Simulation summary

r²SCAN+U, at the ground state's structure predicts that cubic perovskite rubidium magnesium fluoride (space group No. 221) has a predicted position of the Eu(II) 5d state below the host CB edge of 0.71 eV.